Formula, Symmetry, Functional, Remark, Energy of mixing from V3Fe4Ga and W3Fe4Ga in the Pmmm structure [meV/atom]
V2WFe4Ga, "Pmmm, no. 47", DFT-LDA, doubtful: it includes the strain energy of another functional's geometry, 9.557